Q: What does HSE06 give for Hf2NbVO8F2 [Cm]?
A: The mean distance d_avg of the 8 nearest atoms from the Hf site is 2.428 Å.

Q: What does rVV10 give for C4Cl3CoO4Si [R3, #146] (+1.5% uniaxial strain parallel to [11-20])?
A: The atomic volume is 18.8 Å³ per atom.